Simulation summary

crystal, space group, theory, result, experiment
Ba2RhPdGa6, R-3m, r2SCAN, atomic volume 22.3 Å³/atom, -
Ir3MoTi4, I4/mmm, r2SCAN, ΔEf -0.86 eV per atom, -
CdBa2SbP, P2_1/m, r²SCAN+rVV10, ⟨q_Bader⟩(Ba) 1.34 e; ⟨q_Bader⟩(Cd) 0.13 e; ⟨q_Bader⟩(Sb) -1.25 e; ⟨q_Bader⟩(P) -1.55 e, -
ThPbCs2S4, P2/m, r²SCAN+rVV10, calculated band gap 1.99 eV, -
Cu8As2P, Immm, r2SCAN, mean Cu Bader volume 11.6 Å3; mean As Bader volume 18.7 Å3; mean P Bader volume 15.3 Å3, -
C17H17NO4Zn, C2, r²SCAN+rVV10 shifted to the HSE06 gap, "n(589 nm) at 16° from c 1.60; n (E ∥ b, λ = 589 nm) 1.71; n(589 nm) at 16° from the a axis 1.80", -
In2Pt3Ge, Cmcm, r2SCAN, hyperbolic spectral bandwidth Δ(ħω) 0.21 eV; mean imaginary part of the interband dielectric function from 800 to 2500 nm 31, -
W3NpTl2O12, R-3m, HSE06, calculated smallest valence-to-conduction band separation at the same k-point 2.48 eV, -
Cd2SrK2S4, C2/m, r²SCAN+SOC, SOC-induced valence-band spin splitting 0.00 meV; α (VB spin splitting) 0.00 eV Å; spin-splitting energy ΔE (CB) 0.00 meV; spin-splitting strength α in the conduction band 0.00 eV Å, -
WCaO4, P2_1/c, r2SCAN, splitting of the top two valence bands 0.03 eV, -
AlInMg2F8, C2/m, r2SCAN, elastic constant C46 -1.0 GPa, -
BaNiSb, P213, r²SCAN+rVV10, CIELAB lightness 71; a* value 0.00; color parameter b* 11; CIELAB chroma 12, -
Ca6Si2Bi, Immm, r2SCAN, imaginary part of the interband dielectric function at 0.5 eV 11; imaginary part of the interband dielectric function at 0.75 eV 4.7; imaginary part of the interband dielectric function at 1 eV 10; imaginary part of the interband dielectric function at 1.25 eV 12; imaginary part of the interband dielectric function at 1.5 eV 15; imaginary part of the interband dielectric function at 2 eV 12, -
CsGdS4, P4/nbm, r²SCAN+rVV10, atomic volume 25.6 Å³/atom, -
WCl6, R-3, r²SCAN+rVV10, ΔEf -1.12 eV per atom, "formation enthalpy = -598.3 kJ/mol, or -0.8859 eV/atom (298 K)"
Pt2DyGe2, I4/mmm, r2SCAN, electric field gradient Vzz at Ge 2.97 ×10²¹ V/m²; EFG asymmetry parameter η at the Ge site 0.00; abs(CQ) for Ge 14.1 MHz; highest ν_NQR(Ge) 2.34 MHz, -